## BiBO3 [P63mc, #186]
r²SCAN+rVV10 results
ρ_calc: 7.20 g/cm³
E_hull (compound itself excluded from the hull): 68 meV per atom
cohesive energy: 5.42 eV/atom

## RbInCrF4 [Cccm, #66]
r²SCAN+U results
E_f: -2.43 eV/atom

## BaHo2PdO5 [P4/mbm, #127]
r²SCANh results
remark: 4f levels left out
calculated bandgap energy: 3.48 eV

## SrCaSi [Pnma, #62]
diffusion Monte Carlo on cohesion (with LDA's fixed nodes) results
diffusion Monte Carlo cohesive energy: 3.20 eV/atom